Calculated properties

r2SCAN on r2SCAN+rVV10 geometries run on p(2×2)-O/Ir(111) (0.25 ML, fcc hollow), intact adsorbed WOCl4, θ = 0.98 nm⁻² (remark: partly dissociated, with a bond stretched by over 18%; at best metastable, as a reacted form is lower; a bond of the surface opens) finished: electron work function (EWF) with adsorbate = 6.45 eV
r2SCAN ΔSCF on r2SCAN+rVV10 geometries run on clean Cu(100), B atom (bonded to 3 Cl, and to 2 Cu of the surface) of intact adsorbed BCl3, θ = 0.99 nm⁻² (remark: its lab check passed, but had no case like this) finished: B 1s core-level binding energy (CLBE, Fermi-level reference, aligned to one measured peak) = 191.25 eV
DD-PBE0 on HSE06 geometries run on alpha-aluminum oxide [R-3c, no. 167], Ga substitutional on Al next to a La substitutional on Al, defect charge -1, electron spin 1/2, point symmetry ~C1 (remark: this charge is never the stable one) finished: sum of Al atomic spin populations = 0.02 electrons, sum of Ga atomic spin populations = 0.46 electrons, sum of La atomic spin populations = 0.00 electrons, sum of O atomic spin populations = 0.52 electrons
PBEsol on HSE06 geometries run on rutile tin dioxide [P4_2/mnm, no. 136], Ru substitutional on Sn, charge +1, spin 3/2, about D2h symmetry, nucleus: Sn with 6 O at 2.06 to 2.13 Å, 3.74 Å from the atom with the most spin, mean of 4 alike finished: ∫(ρ↑ − ρ↓) dV over the atom's Voronoi cell = 0.003 electrons